r2SCAN+rVV10 predicts that cubic Cd24Hg7AgSe32 [P-43m, No. 215] has an energy of formation of -0.6 eV/atom. r2SCAN gives Cu7Au5 [P4/mmm] an energy of formation of 0.0 eV/atom. B3LYP gives SrCu7P8N16 [I-4] an energy of formation of -0.1 eV/atom. r2SCAN+rVV10 predicts that tetragonal MnBaSbF [P4/nmm, No. 129] has an energy of formation of -2.1 eV/atom. r2SCAN+rVV10 gives tetragonal AuLa5Te4 [I4/mmm, No. 139] an energy of formation of -1.6 eV/atom. r2SCAN gives La3InO6 [Cmc21] an energy of formation of -3.2 eV/atom. r2SCAN predicts that Zr6Ir7Ga16 [Fm-3m] has an energy of formation of -0.7 eV/atom. r2SCAN gives hexagonal Co4SmB [P6/mmm, No. 191] an energy of formation of -0.2 eV/atom. r2SCAN+rVV10 gives NaMgAs [P4/nmm] an energy of formation of -0.8 eV/atom. PBEsol predicts that La12Ni23Rh36Be [P-6m2] has an energy of formation of -0.3 eV/atom. r2SCAN gives trigonal CrScTeO6 [P321, No. 150] an energy of formation of -2.3 eV/atom. r2SCAN+rVV10 predicts that orthorhombic Bi4Cd3Ba2 [Cmce, No. 64] has an energy of formation of -0.6 eV/atom. r2SCAN predicts that Ti8O9 [C2/m] has an energy of formation of -2.8 eV/atom. r2SCAN+rVV10 predicts that tetragonal BiIn2P [I-42d, No. 122] has an energy of formation of -0.2 eV/atom. r2SCAN predicts that tetragonal InAu5Si [P4/mmm, No. 123] has an energy of formation of -0.1 eV/atom. optB86b-vdW predicts that AsTeSe4 [C2/m] has an energy of formation of 0.0 eV/atom.